DFT results

Crystal & Symmetry & Theory & Computed band gap [eV] \\
\hline
Y$_{2}$CI$_{2}$ & P$\bar{3}$m1 & hybrid DFT (HSE06) & 1.2 \\
ordered Ac$_{2}$Te$_{2.5}$S$_{0.5}$ & P2$_{1}$/m & r2SCAN+rVV10 & 0.6 \\
Mg$_{3}$TiCu$_{2}$ & P4/nmm & DFT (r2SCAN) & 0.0 \\
Sr$_{2}$MgPoO$_{6}$ & R3 & DFT (r2SCAN) & 2.2 \\